Computed values

r2SCAN+rVV10 with HSE06 band edges gives WTe$_{2}$(001) (Pmn2$_{1}$) on a SnS$_{2}$(0001) (P$\bar{3}$m1) substrate (remark: this method failed a lab check: a barrier's change between two metals on one substrate) an E$_{c}$ − E$_{F}$ at the interface of 0.253 eV and an E$_{F}$ − E$_{v}$ at the interface of 2.03 eV.
r2SCAN+rVV10 with HSE06 band edges gives monolayer SnSe on VS2 (remark: this method failed a lab check: a barrier's change between two contacts, against spectra) an E$_{c}$ − E$_{F}$ at the interface of 1.52 eV and an E$_{F}$ − E$_{v}$ at the interface of 0.0289 eV.
r2SCAN+rVV10 with HSE06 band edges gives Fm-3m Pt(111) on R-3c TeO3(0001) (remark: this method failed a lab check: a barrier's change between two metals on one substrate) an E$_{c}$ − E$_{F}$ at the interface of 0.321 eV and an E$_{F}$ − E$_{v}$ at the interface of 2.83 eV.
r2SCAN+rVV10 with HSE06 band edges predicts that InTe(100) (Fm$\bar{3}$m) on an AlN(10$\bar{1}$0) (P6$_{3}$mc) substrate (remark: this method failed a lab check: a barrier's change between two metals on one substrate) has an E$_{c}$ − E$_{F}$ at the interface of 2.93 eV and an E$_{F}$ − E$_{v}$ at the interface of 2.71 eV.
r2SCAN+rVV10 predicts that a RbCaF$_{3}$(100) (Pm$\bar{3}$m)/LaBr$_{3}$(11$\bar{2}$0) (P6$_{3}$/m) junction has a work per unit area to separate the interface into two free surfaces of 0.183 J/m², a shortest film–substrate distance of 3.12 Å and an interface dipole of 0.180 eV.
r2SCAN+rVV10 gives a TiO$_{2}$(101) (I4$_{1}$/amd)/PtS(112) (P4$_{2}$/mmc) junction a work per unit area to separate the interface into two free surfaces of 0.822 J/m², a shortest film–substrate distance of 2.04 Å and an interface dipole of -0.536 eV.
r2SCAN+rVV10 gives an Al$_{2}$O$_{3}$(01$\bar{1}$2) (R$\bar{3}$c)/MgNb$_{2}$O$_{6}$(010) (Pbcn) junction a work per unit area to separate the interface into two free surfaces of 2.38 J/m², a shortest film–substrate distance of 1.86 Å and an interface dipole of 0.361 eV.
HSE06 with spin-orbit coupling where it matters, at 300 K predicts that Cd$_{3}$SeTe$_{2}$ in Cc, no. 9 has a m*$_{DOS}$,h (HSE06) of 0.63 m0.
r2SCAN with HSE06 band edges gives InAs(001) contacted by TaN (remark: this method failed a lab check: a barrier's change between two contacts on one III–V crystal; this method failed a lab check: a barrier's change between two nitrides or other such compounds on Si or Ge) an E$_{c}$ − E$_{F}$ at the interface of -0.0741 eV and an E$_{F}$ − E$_{v}$ at the interface of 0.323 eV.
r2SCAN+rVV10 gives monolayer MoSSe (Se side down) on VS2 a W$_{ad}$ (unrelaxed) of 0.347 J/m², an out-of-plane spacing between the 2D layer and the electrode of 3.25 Å, a WF of the contact of 5.69 eV and a vacuum level with the sheet relative to that without it of 0.373 eV.
HSE06 with spin–orbit coupling predicts that the InGaAs (In fraction 0.75)/In$_{0.375}$Al$_{0.625}$As$_{0.6875}$Sb$_{0.3125}$ heterojunction grown on In$_{0.25}$Al$_{0.75}$As(001) has a band offset CBM(In$_{0.375}$Al$_{0.625}$As$_{0.6875}$Sb$_{0.3125}$) − CBM(In$_{0.75}$Ga$_{0.25}$As) of 0.941 eV, a band offset VBM(In$_{0.75}$Ga$_{0.25}$As) − VBM(In$_{0.375}$Al$_{0.625}$As$_{0.6875}$Sb$_{0.3125}$) of -0.118 eV, a computed bandgap of In$_{0.75}$Ga$_{0.25}$As of 0.468 eV and a computed bandgap of In$_{0.375}$Al$_{0.625}$As$_{0.6875}$Sb$_{0.3125}$ of 1.29 eV.
r2SCAN with HSE06 band edges gives the AuLa/HfO$_{2}$ interface (remark: a learned potential made the glass; doubtful) an E$_{F}$ − E$_{v}$ at the interface of 4.45 eV.
r2SCAN+rVV10 predicts that a MgF$_{2}$(101) (P4$_{2}$/mnm)/HfZrO$_{4}$(110) (P$\bar{1}$) [baddeleyite (110)] junction has a work per unit area to separate the interface into two free surfaces of 1.27 J/m², a shortest film–substrate distance of 1.94 Å and an interface dipole of 0.963 eV.
a dielectric-dependent hybrid with spin–orbit coupling gives LaAl0.75Ga0.25O3/Ba0.5Sr0.5TiO3 on SrTiO3(001) a band offset VBM(LaAl$_{0.75}$Ga$_{0.25}$O$_{3}$) − VBM(Ba$_{0.5}$Sr$_{0.5}$TiO$_{3}$) of -0.229 eV, a computed bandgap of LaAl$_{0.75}$Ga$_{0.25}$O$_{3}$ of 5.48 eV and a computed bandgap of Ba$_{0.5}$Sr$_{0.5}$TiO$_{3}$ of 3.30 eV.
r²SCAN gives AlRu$_{2}$Zn in Fm$\bar{3}$m, no. 225 a mass per unit volume of 9.14 g cm⁻³, a decomposition energy (negative if stable) of 137 meV/atom, a cohesion energy of 4.69 eV atom⁻¹ and a N(E$_{F}$) of 0.83 per eV per atom.
r2SCAN+rVV10 with HSE06 band edges gives Cr$_{3}$C(011) (Pnma) on a BiOF(001) (P4/nmm) substrate (remark: this method failed a lab check: a barrier's change between two metals on one substrate) an E$_{c}$ − E$_{F}$ at the interface of 0.731 eV and an E$_{F}$ − E$_{v}$ at the interface of 3.47 eV.